Calculated properties

When Br substituting for N (site 2 of 2) in Al8C3N4 (R-3m) (25% Br) is calculated with revTPSS, the average DOS within approximately ±0.4 eV of the Fermi level is 0.124 states/eV per atom.
When a neutral C-on-N antisite defect (site 1 of 2) in C₃Ge₂N₃Zr₈ (P3̄m1) (48 atoms per supercell) is calculated with r²SCAN+SOC, the average DOS within approximately ±0.4 eV of the Fermi level is 0.280 states/eV per atom.
We ran r²SCAN+rVV10 on Mn₂PtTi (P4/mmm) and found that its average DOS within approximately ±0.4 eV of the Fermi level is 0.910 states/eV per atom and its maximum site-projected spin moment is 3.774 μB.
We ran PBEsol on the neutral Ni vacancy in CuNi₂Sb (Fm3̄m) (32 atoms per supercell) and found that its average DOS within approximately ±0.4 eV of the Fermi level is 0.531 states/eV per atom.
When RbMnVBr6 (P312) is calculated with PBEsol, the average DOS within approximately ±0.4 eV of the Fermi level is 0.485 states/eV per atom, the spin polarisation near the Fermi level is 100 % and the maximum site-projected spin moment is 4.375 μB.
We ran rev-vdW-DF2 on BNiRh₂Sc (P4/mmm) and found that its average DOS within approximately ±0.4 eV of the Fermi level is 0.163 states/eV per atom.
When a neutral Pt-on-Zn antisite defect (5-fold site) in GaPt₄Sr₂Zn₃ (P4̄m2) (30 atoms per supercell) is calculated with r²SCAN+SOC, the average DOS within approximately ±0.4 eV of the Fermi level is 0.328 states/eV per atom.
When RuAgO4 (C2/c) is calculated with PBEsol, the average DOS within approximately ±0.4 eV of the Fermi level is 0.499 states/eV per atom.
When Si substituting for Pt in L10 CoPt (P4/mmm) (1 in 16) is calculated with PBEsol, the average DOS within approximately ±0.4 eV of the Fermi level is 1.186 states/eV per atom, the spin polarisation near the Fermi level is -54.49 %, the net μ_spin per cell is 33.32 μB and the maximum site-projected spin moment is 1.825 μB.
We ran mBEEF on Ge-site In (site 1 of 3) in CGeSiSn (Cm) (1-in-6 replacement) and found that its average DOS within approximately ±0.4 eV of the Fermi level is 0.108 states/eV per atom.
We ran r2SCAN on Al₅Co₂Ni₂Pt (Cm) and found that its average DOS within approximately ±0.4 eV of the Fermi level is 0.281 states/eV per atom, its spin polarisation near the Fermi level is -3.11 % and its maximum site-projected spin moment is 1.310 μB.
We ran SG4 on In₂Mg₆Pt (P31m) and found that its average DOS within approximately ±0.4 eV of the Fermi level is 0.365 states/eV per atom.
When La-site Ce in Ga₂La₆NO (I4/mmm) (1-in-18 replacement) is calculated with r2SCAN, the average DOS within approximately ±0.4 eV of the Fermi level is 0.555 states/eV per atom, the spin polarisation near the Fermi level is 6.51 %, the net μ_spin per cell is 0.990 μB and the maximum site-projected spin moment is 0.913 μB.
We ran PBEsol on Ag substituting for Mg in MgHf2C (P63/mmc) (1 in 8) and found that its average DOS within approximately ±0.4 eV of the Fermi level is 0.651 states/eV per atom.
When Zn-site Al in AuIrRhZn₃Zr₃ (P3) (1-in-9 replacement) is calculated with HISS, the average DOS within approximately ±0.4 eV of the Fermi level is 0.445 states/eV per atom.
We ran r2SCAN on Fe4Pd4Ni5 (I4/m) and found that its average DOS within approximately ±0.4 eV of the Fermi level is 0.656 states/eV per atom, its spin polarisation near the Fermi level is -61.40 % and its maximum site-projected spin moment is 3.224 μB.
We ran r²SCAN+rVV10 on Ag5Al3 (R3m) (remark: doubtful) and found that its average DOS within approximately ±0.4 eV of the Fermi level is 0.261 states/eV per atom.
We ran SOGGA on a neutral Ru vacancy in CaRu2P2 (I4/mmm) (25-atom cell) and found that its average DOS within approximately ±0.4 eV of the Fermi level is 0.378 states/eV per atom.
We ran r2SCAN on the neutral La vacancy in Ag₄LaMg₈ (I4/mmm) (52 atoms per supercell) and found that its average DOS within approximately ±0.4 eV of the Fermi level is 0.481 states/eV per atom.
When a neutral Ti-on-Mo antisite defect in Co₁₂Mo₂TaTi (P6̄m2) (48 atoms per supercell) is calculated with PBEsol, the average DOS within approximately ±0.4 eV of the Fermi level is 1.070 states/eV per atom.
When a nanosheet of Ga₂S₂Te is calculated with HSE06, the average DOS within approximately ±0.4 eV of the Fermi level is 0.205 states/eV per atom.
We ran optB86b-vdW on Sn4Ge6SiC (Cm) and found that its average DOS within approximately ±0.4 eV of the Fermi level is 0.137 states/eV per atom.
When Ta7MoSi4 (Immm) (close pair) is calculated with PBEsol, the average DOS within approximately ±0.4 eV of the Fermi level is 0.638 states/eV per atom and the pair interaction energy (negative = attractive) is 0.116 eV.
When Ga2B3N3As2 (Cm) is calculated with PBEsol+D3(BJ), the average DOS within approximately ±0.4 eV of the Fermi level is 0.155 states/eV per atom.